crystal  space group  method  result
BiMgBaH  P3m1  r²SCAN+rVV10  mean Bader atomic volume of barium 29.1 Å^3; mean Bader atomic volume of magnesium 7.6 Å^3; mean Bader atomic volume of bismuth 55.4 Å^3; mean Bader atomic volume of hydrogen 13.4 Å^3
PdCuSb2  P-3m1  DFT-r2SCAN  Im ε_inter at ħω = 3 eV 7.4; Im ε_inter at ħω = 5 eV 6.2
Ta₆Mg₃O₁₁  P3̄m1  DFT-r2SCAN  electron effective mass 1.40 m0
Mg2CuGe  P21/m  DFT-r2SCAN  absorption cross section per unit volume of a small sphere in water from 400 to 700 nm 12 μm²/μm³; absorption cross section per unit volume of a small sphere in water from 700 to 1350 nm 5.7 μm²/μm³
PbCr4Se8  R-3m  r²SCAN+rVV10  density of states at the Fermi level with spin-orbit coupling 0.38 per eV per atom
osmium ditelluride (OsTe₂)  Pnnm  DFT-r2SCAN  average net Bader charge per Os atom -0.18 e; average net Bader charge per Te atom 0.09 e
CaYAu2  P4/mmm  DFT-r2SCAN  unscreened Drude plasma energy 6.12 eV; unscreened plasma energy (minimum over polarisation directions) 6.05 eV; energy of the lowest plasmon mode 11.12 eV; −ε′/ε″ (633 nm) 1.2; percentage of solar radiation absorbed by an opaque slab 34 %; visible transmittance T_vis at a film thickness of 10 nm 61 %
TiSnP₂O₈  P2₁/m  r²SCAN+rVV10 shifted to the HSE06 gap  refractive index n (λ → ∞) 1.99; electronic dielectric constant 3.94; n(589 nm) 2.09; static electronic birefringence 0.130; Δn(589 nm) 0.179; Vd 10